Calculated properties

formula, space group, system, theory, remark, result
Cd3N2 (cadmium nitride), C2/m, -, LDA, -, DOS near EF (about ±0.4 eV) 0.092 states/eV per atom
C3H7NO2, P-1, -, LC-ωPBE, -, theoretical smallest valence-to-conduction band gap at the same k-point 13.07 eV
TaTiSi4, P2/c, -1.5% biaxial strain in the (100) plane, r2SCAN, -, DOS near EF (about ±0.4 eV) 0.258 states/eV per atom; energy relative to the unstrained structure 7.764 meV/atom; mean in-plane normal stress in the tension-positive convention -6.087 GPa
MoAl5, R-3c, -, OFR2, doubtful: it includes the strain energy of another functional's geometry, heat of formation -0.2 eV atom⁻¹